According to harmonic transition-state theory on RPBE//rev-vdW-DF2, the reaction Ta(CH3)3Cl2* → Ta(CH3)3Cl* + Cl* on Si-terminated TaSi2(10-12) precovered with 6.5 I per nm² (1.53 nm² cell) (remark: the surface itself rearranges; an adsorbed state may be short-lived; the saddle has no imaginary mode on a rigid slab; the layer rearranges into a higher form than its reference, and a lower one may exist; the search may have missed a lower arrangement of the layer; the saddle is mainly another motion than the bond's breaking; may be too fast, as any rise to the separated fragments isn't counted; the reactant is unbound in this method, so this means little) has a log10 of the forward rate constant in s⁻¹ (200 °C) of -19.0, a log10 of the forward rate constant in s⁻¹ (300 °C) of -13.9 and a log10 of the forward rate constant in s⁻¹ (400 °C) of -10.4.
According to HSE06 on r²SCAN geometries, a Ga atom (bonded to 4 O; 3.42 Å from the defect) at an O vacancy (charge +2; the missing O was bonded to 1 In, 2 Ga and 1 Zn; nearest metals In at 2.0 Å, Ga at 2.0 Å, Zn at 2.2 Å, Ga at 2.4 Å and Ga at 3.4 Å) in amorphous In-Ga-Zn-O (In:Ga:Zn = 2:3:1) (remark: such values missed their lab check; a learned potential made the glass; includes a lasting rearrangement of the glass) has a quadrupole coupling C_Q of ⁷¹Ga of 29.7 MHz.
According to PBEsol on r²SCAN geometries, a Mn-on-N substitution in tantalum nitride (TaN) [P6̄m2] (chemical potentials bounded by the elemental phases or spontaneous vacancy formation, competing compounds not considered) (remark: not checked against measurements) has a solution energy (Ta-rich, Mn from bulk Mn) of 5.30 eV and a solution energy (N-rich, Mn from bulk Mn) of 7.97 eV.
According to r²SCAN-D4/SMD//B3LYP-D4, Si–Si bond scission by HF₂⁻ in water for the silicon model cluster Si(SiH₃)F₂–SiH₃ (6 extra explicit H2O, [etchant] = 1 M, associative pathway) (remark: this method missed its lab check; in ωB97M-V/SMD it lies below a neighboring minimum, so is no barrier from that side) has a Gibbs energy of the fourth transition state relative to the separated reactants (2 H transfers, 25 °C) of 19.0 kJ/mol.
According to HISS, a Nb-on-Hf substitution paired with a Si-on-Hf substitution in baddeleyite-type hafnium oxide (net magnetization 1 μB (q = 0), 2 μB (q = -1), metastable geometry for q = -1) (remark: the host also self-traps holes; such values missed their lab check) has an emission width at 0 K (hole capture at charge -1) of 0.58 eV.
According to r²SCAN+rVV10, a C atom (in C4MoO4; bonded to O and Mo) of reacted Mo(CO)6 (split into C4MoO4 (on Ti), C (on Ti), O (on Ti) and CO (on Ti)) on bare Ti(0001) (coverage 0.84 per nm²) (remark: other products may be lower) has a bond length C-O of 1.15 Å, a bond length C-Mo of 1.98 Å and a height above the adsorbate-free surface's top heavy atom of 3.5 Å.
At the r²SCAN+rVV10 level, the reaction Si-CH3 + HBr → Si-Br + CH4 of one molecule with one Si-CH3 bond in organosilicate glass (SiCOH) with CH3/Si = 1/3 (Si₃₀C₁₀O₅₅H₃₀ model) (scission of one 1.84 Å bond chosen for its low-energy product, with 3 O and 1 C around the attacked silicon and 3 H and 1 Si around the leaving carbon, whose other bonds lie 111°, 111° and 111° from it) (remark: not checked against measurements; the glass is a bond-switching model) shows an energy of the molecule beside the bond before it reacts (relative to the free gas and the empty glass) of -0.44 eV.
According to HSE06, Tc on In's site in bixbyite In2O3 [Ia-3] (charge +1, spin 3/2, on the In site with 6 O at a mean 2.18 Å, about S6 symmetry, nucleus: O with 4 In at 2.12 to 2.23 Å, 4.08 Å from the atom with the most spin, mean of 6 alike) has an isotropic ¹⁷O hyperfine coupling a of -1.85 MHz, an axial ¹⁷O hyperfine coupling b (A∥ = a + 2b) of -0.32 MHz, a quadrupole coupling eQVzz/h of ¹⁷O of -1.27 MHz, a field-gradient asymmetry η of 0.89, a net spin on the atom (in its Voronoi cell) of 0.009 electrons and a net s spin on the atom (in its PAW sphere) of 0.001 electrons.